Cs3Sr2SnBr9 (P-3m1) / r²SCAN + SOC / valence-band spin splitting Δ$_{v}$ 0.00 meV / spin-splitting parameter α of the valence band 0.00 eV Å / spin-orbit-induced spin splitting in the conduction band 0.00 meV / spin-splitting coefficient α$_{CB}$ 0.00 eV Å
SrTeO3·H2O (P21/c) / r²SCAN + SOC / valence-band spin splitting Δ$_{v}$ 0.00 meV / spin-splitting parameter α of the valence band 0.00 eV Å / spin-orbit-induced spin splitting in the conduction band 0.00 meV / spin-splitting coefficient α$_{CB}$ 0.00 eV Å
monoclinic NH$_{4}$V$_{3}$O$_{8}$ (P2$_{1}$/m) / r²SCAN + SOC / valence-band spin splitting Δ$_{v}$ 0.00 meV / spin-splitting parameter α of the valence band 0.00 eV Å / spin-orbit-induced spin splitting in the conduction band 0.00 meV / spin-splitting coefficient α$_{CB}$ 0.00 eV Å